3C-silicon carbide, fluorine substitutional on carbon, net charge +2, 1 unpaired e⁻, 1E20 defects/cc, free-carrier scattering omitted | HSE06 (partly with r2SCAN force constants) + T-matrix and Boltzmann transport (remark: the same calculation in r2SCAN missed its lab check on dopants that give free carriers; leaves out scattering by the defect's spin or reorientation; from a small supercell, whose images affect the defect strongly; rough, as an atom is too loosely held to be harmonic) | mean phonon-defect scattering rate τ⁻¹ at 2 THz from the mass perturbation V$_{M}$ alone: 0.0041 ns⁻¹ | mean phonon-defect scattering rate τ⁻¹ at 3 THz from the mass perturbation V$_{M}$ alone: 0.022 ns⁻¹ | mean phonon-defect scattering rate τ⁻¹ at 4 THz from the mass perturbation V$_{M}$ alone: 0.075 ns⁻¹ | mean phonon-defect scattering rate τ⁻¹ at 6 THz from the mass perturbation V$_{M}$ alone: 0.48 ns⁻¹ | mean phonon-defect scattering rate τ⁻¹ at 8 THz from the mass perturbation V$_{M}$ alone: 2.4 ns⁻¹ | mean phonon-defect scattering rate τ⁻¹ at 12 THz from the mass perturbation V$_{M}$ alone: 2.7 ns⁻¹
β-gallium oxide, vanadium substitutional on gallium, octahedral Ga position, defect charge +2, N$_{defect}$ = 1 x 10^20 cm^-3, carrier scattering of phonons omitted | PBEsol (partly with r2SCAN force constants) + T-matrix and Boltzmann transport (remark: the same calculation in r2SCAN missed its lab check on dopants that give free carriers; the change in the bonds probably reaches beyond the atoms calculated) | mean phonon-defect scattering rate τ⁻¹ at 1.5 THz from the mass perturbation V$_{M}$ alone: 0.035 ns⁻¹ | mean phonon-defect scattering rate τ⁻¹ at 2 THz from the mass perturbation V$_{M}$ alone: 0.13 ns⁻¹ | mean phonon-defect scattering rate τ⁻¹ at 3 THz from the mass perturbation V$_{M}$ alone: 0.56 ns⁻¹ | mean phonon-defect scattering rate τ⁻¹ at 4 THz from the mass perturbation V$_{M}$ alone: 4.5 ns⁻¹ | mean phonon-defect scattering rate τ⁻¹ at 6 THz from the mass perturbation V$_{M}$ alone: 7.0 ns⁻¹
bixbyite indium oxide (Ia$\bar{3}$), arsenic substitutional on oxygen, charge state +3, off-site As (interstitial–vacancy-like), free-carrier scattering neglected, defect concentration 1×10²⁰ cm⁻³ | PBEsol (partly with r2SCAN force constants) + T-matrix and Boltzmann transport (remark: the same calculation in r2SCAN missed its lab check on dopants that give free carriers) | mean phonon-defect scattering rate τ⁻¹ at 0.5 THz from the mass perturbation V$_{M}$ alone: 0.0045 ns⁻¹ | mean phonon-defect scattering rate τ⁻¹ at 1 THz from the mass perturbation V$_{M}$ alone: 0.074 ns⁻¹ | mean phonon-defect scattering rate τ⁻¹ at 1.5 THz from the mass perturbation V$_{M}$ alone: 0.41 ns⁻¹ | mean phonon-defect scattering rate τ⁻¹ at 2 THz from the mass perturbation V$_{M}$ alone: 1.6 ns⁻¹ | mean phonon-defect scattering rate τ⁻¹ at 3 THz from the mass perturbation V$_{M}$ alone: 5.5 ns⁻¹ | mean phonon-defect scattering rate τ⁻¹ at 4 THz from the mass perturbation V$_{M}$ alone: 8.9 ns⁻¹
AlSb (F-43m), N on Sb's site, charge -1, 1 unpaired electron, no free-carrier scattering, 1e20 defects/cm³ | r2SCAN + T-matrix and Boltzmann transport (remark: this method missed its lab check on dopants that give free carriers; leaves out scattering by the defect's spin or reorientation) | mean phonon-defect scattering rate τ⁻¹ at 0.5 THz from the mass perturbation V$_{M}$ alone: 0.050 ns⁻¹ | mean phonon-defect scattering rate τ⁻¹ at 1 THz from the mass perturbation V$_{M}$ alone: 0.79 ns⁻¹ | mean phonon-defect scattering rate τ⁻¹ at 1.5 THz from the mass perturbation V$_{M}$ alone: 4.6 ns⁻¹ | mean phonon-defect scattering rate τ⁻¹ at 2 THz from the mass perturbation V$_{M}$ alone: 17 ns⁻¹ | mean phonon-defect scattering rate τ⁻¹ at 3 THz from the mass perturbation V$_{M}$ alone: 78 ns⁻¹
monoclinic zirconia, silicon substitutional on zirconium, 1×10²⁰ cm⁻³ neutral defects, Si displaced from the lattice site after relaxation | HSE06 (partly with r2SCAN force constants) + T-matrix and Boltzmann transport (remark: the same calculation in r2SCAN missed its lab check; the host's anharmonic force constants fit less well than usual) | mean phonon-defect scattering rate τ⁻¹ at 1.5 THz from the mass perturbation V$_{M}$ alone: 0.21 ns⁻¹ | mean phonon-defect scattering rate τ⁻¹ at 2 THz from the mass perturbation V$_{M}$ alone: 0.64 ns⁻¹ | mean phonon-defect scattering rate τ⁻¹ at 3 THz from the mass perturbation V$_{M}$ alone: 3.6 ns⁻¹ | mean phonon-defect scattering rate τ⁻¹ at 4 THz from the mass perturbation V$_{M}$ alone: 11 ns⁻¹ | mean phonon-defect scattering rate τ⁻¹ at 6 THz from the mass perturbation V$_{M}$ alone: 53 ns⁻¹ | mean phonon-defect scattering rate τ⁻¹ at 8 THz from the mass perturbation V$_{M}$ alone: 47 ns⁻¹
diamond (carbon), substitutional gadolinium, 1 × 10²⁰ cm⁻³ neutral defects, each with 1 unpaired spin | r2SCAN + T-matrix and Boltzmann transport (remark: this method missed its lab check; leaves out scattering by the defect's spin or reorientation; the force constants are rough; its structure depends on the supercell's size) | mean phonon-defect scattering rate τ⁻¹ at 4 THz from the mass perturbation V$_{M}$ alone: 15 ns⁻¹ | mean phonon-defect scattering rate τ⁻¹ at 6 THz from the mass perturbation V$_{M}$ alone: 690 ns⁻¹ | mean phonon-defect scattering rate τ⁻¹ at 8 THz from the mass perturbation V$_{M}$ alone: 390 ns⁻¹ | mean phonon-defect scattering rate τ⁻¹ at 12 THz from the mass perturbation V$_{M}$ alone: 83 ns⁻¹ | mean phonon-defect scattering rate τ⁻¹ at 16 THz from the mass perturbation V$_{M}$ alone: 56 ns⁻¹ | mean phonon-defect scattering rate τ⁻¹ at 24 THz from the mass perturbation V$_{M}$ alone: 76 ns⁻¹
indium gallium zinc oxide (ZnInGaO$_{4}$) (R3m), scandium substitutional on gallium, modeled as ordered, uncharged defects at 1E20/cm³ | PBEsol (partly with r2SCAN force constants) + T-matrix and Boltzmann transport (remark: the same calculation in r2SCAN missed its lab check; the real, disordered material conducts heat much less well) | mean phonon-defect scattering rate τ⁻¹ at 1.5 THz from the mass perturbation V$_{M}$ alone: 0.071 ns⁻¹
diamond-cubic Ge (Fd-3m), Co on Ge's site, neutral, 1 unpaired electron, 1e20 defects/cm³ | HSE06 (partly with r2SCAN force constants) + T-matrix and Boltzmann transport (remark: the same calculation in r2SCAN missed its lab check; leaves out scattering by the defect's spin or reorientation; from a small supercell, whose images affect the defect strongly) | mean phonon-defect scattering rate τ⁻¹ at 0.5 THz from the mass perturbation V$_{M}$ alone: 0.00037 ns⁻¹ | mean phonon-defect scattering rate τ⁻¹ at 1 THz from the mass perturbation V$_{M}$ alone: 0.0065 ns⁻¹ | mean phonon-defect scattering rate τ⁻¹ at 1.5 THz from the mass perturbation V$_{M}$ alone: 0.043 ns⁻¹ | mean phonon-defect scattering rate τ⁻¹ at 2 THz from the mass perturbation V$_{M}$ alone: 0.33 ns⁻¹ | mean phonon-defect scattering rate τ⁻¹ at 3 THz from the mass perturbation V$_{M}$ alone: 1.4 ns⁻¹ | mean phonon-defect scattering rate τ⁻¹ at 4 THz from the mass perturbation V$_{M}$ alone: 0.99 ns⁻¹
β-silicon nitride, carbon substitutional on nitrogen, 2c N site (threefold axis), q = +1, C off-site, no free-carrier scattering, 1×10²⁰ cm⁻³ | PBEsol (partly with r2SCAN force constants) + T-matrix and Boltzmann transport (remark: the same calculation in r2SCAN missed its lab check on dopants that give free carriers; this method makes the pure crystal's conductivity far too high) | mean phonon-defect scattering rate τ⁻¹ at 2 THz from the mass perturbation V$_{M}$ alone: 0.00077 ns⁻¹ | mean phonon-defect scattering rate τ⁻¹ at 3 THz from the mass perturbation V$_{M}$ alone: 0.0047 ns⁻¹ | mean phonon-defect scattering rate τ⁻¹ at 4 THz from the mass perturbation V$_{M}$ alone: 0.0097 ns⁻¹ | mean phonon-defect scattering rate τ⁻¹ at 6 THz from the mass perturbation V$_{M}$ alone: 0.071 ns⁻¹ | mean phonon-defect scattering rate τ⁻¹ at 8 THz from the mass perturbation V$_{M}$ alone: 0.39 ns⁻¹ | mean phonon-defect scattering rate τ⁻¹ at 12 THz from the mass perturbation V$_{M}$ alone: 3.9 ns⁻¹
wurtzite zinc oxide (P6$_{3}$mc), nitrogen substitutional on oxygen, 1 × 10²⁰ cm⁻³ neutral defects, each with 1 unpaired spin | PBEsol (partly with r2SCAN force constants) + T-matrix and Boltzmann transport (remark: the same calculation in r2SCAN missed its lab check; leaves out scattering by the defect's spin or reorientation; the change in the bonds probably reaches beyond the atoms calculated; sensitive to a small gap between the defect's levels) | mean phonon-defect scattering rate τ⁻¹ at 1.5 THz from the mass perturbation V$_{M}$ alone: 0.00077 ns⁻¹ | mean phonon-defect scattering rate τ⁻¹ at 2 THz from the mass perturbation V$_{M}$ alone: 0.0024 ns⁻¹ | mean phonon-defect scattering rate τ⁻¹ at 3 THz from the mass perturbation V$_{M}$ alone: 0.019 ns⁻¹ | mean phonon-defect scattering rate τ⁻¹ at 4 THz from the mass perturbation V$_{M}$ alone: 0.015 ns⁻¹